SnSi7Ge8 (Amm2), neutral Si vacancy (site 3 of 4), 48-atom cell, from the pure elements / PBEsol (remark: doubtful: it relaxed to a cell whose proportions differ from the given one's by over 8%) / energy of formation: 2.63 eV
Cu₁₁CaSi (P1̄), neutral V_Cu center (next to 1 Ca, 12 Cu and 1 Si), 26-atom host supercell, chemical potentials taken from the elemental phases / PBEsol / energy of formation: 1.04 eV